Calculated properties

[DFT (r2SCAN)] Zn2SnO4 (P4122), As on Sn's site: d_NN(As–O) at q = +1 = 1.83 Å, displacement of As from the lattice site in charge state +1 = 0.04 Å